Calculated properties

When subsurface interstitial H under the Al-terminated Al3Ti(110) surface (the most weakly bound atom of an adsorbed layer of 10.0 H atoms/nm² (7 per cell), with the others left on the surface, most stable site 2.15 to 5 Å deep) is calculated with rev-vdW-DF2, the frequency ν of the softest of the three localized H modes with the host held fixed is 587 cm⁻¹, the H local vibrational mode (LVM) frequency, middle of three, host frozen is 594 cm⁻¹ and the ν_max(H) (highest of 3 modes, fixed host) is 1448 cm⁻¹.
When the transition state for H diffusion into Ti(0001) (H coverage 1.9 atoms/nm², between the most stable surface site and the most stable subsurface site up to 2.15 Å deep) is calculated with rev-vdW-DF2 (remark: magnetic, but relaxed without spin), the H vibrational frequency (lower of two transverse modes, frozen lattice) is 997 cm⁻¹ and the H vibrational frequency (higher of two transverse modes, frozen lattice) is 1743 cm⁻¹.